Computed values

r2SCAN+rVV10 run on hexagonal Ge2Ni3Zr in No. 194 (remark: doubtful: it includes the strain energy of another functional's geometry) finished: enthalpy of formation = -0.54 eV/atom
HSEsol run on rhombohedral Hg3MgTe4(11-20) in No. 160, thickness t = 9.2 Å finished: calculated VBM–CBM gap = 1.59 eV
PET-MAD-S 1.6 (machine-learned potential) run on tetragonal GaPt6Ti in No. 123, neutral N_i defect, 32-atom host supercell, chemical potentials taken from the elemental phases finished: E_form = 1.86 eV
TM run on orthorhombic N7Sc4Y3 in No. 71, neutral V_N defect (site 2 of 4), 28-atom host supercell, chemical potentials taken from the elemental phases (remark: doubtful: it includes the strain energy of another functional's geometry) finished: E_form = 3.39 eV
mTASK run on tetragonal Al3CoRu2(101) in No. 123, thickness t = 11.1 Å (remark: doubtful: the cells may be in different spin or electronic states, so their differences needn't come from the stated change) finished: near-Fermi-level density of states (DOS, window half-width ≈ 0.2 eV) = 0.601 states/eV per atom
PBEsol+DMFT run on cubic InNi3 in No. 221, Mn_Ni defect, 16.7% Mn-doped finished: largest lasting magnetic moment of any d shell in the paramagnetic regime = 3.627 Bohr magnetons, largest instantaneous d-shell magnetic moment = 3.756 Bohr magnetons
DFT (r2SCAN) run on tetragonal F5Rb2Ti in No. 123, Ru_Ti defect, 1/4 substitution finished: near-Fermi-level density of states (DOS, window half-width ≈ 0.4 eV) = 0.264 states/eV per atom, DOS spin polarization near EF = 82.42 %, total magnetic moment per cell = 2 Bohr magnetons, largest local magnetic moment (spin contribution) = 0.638 Bohr magnetons
optB88-vdW run on hexagonal N5Nb4V in No. 187, O_N defect (site 2 of 3), 1/20 substitution (remark: doubtful: it includes the strain energy of another functional's geometry) finished: substitutional energy = -1.42 eV
hybrid DFT (HSE06) run on NbVMo6 in P4/mmm, Re substituting for Mo (site 2 of 3), 1 in 24 finished: near-Fermi-level density of states (DOS, window half-width ≈ 0.4 eV) = 0.397 states/eV per atom
DFT-PBEsol run on VGe2O6 in C2/c (remark: without LO-TO splitting) finished: maximum zone-center phonon frequency (no LO-TO splitting) = 922 cm⁻¹
r2SCAN+SOC run on triclinic AuS2Sb in No. 2 finished: reciprocal of the direction-averaged inverse hole effective mass = 0.498 m_e
hybrid DFT (HSE06) run on InGa7Sb8 in Pmm2, neutral Sb vacancy (site 6 of 6), 32-atom cell finished: calculated energy gap between occupied and unoccupied states = 0.000 eV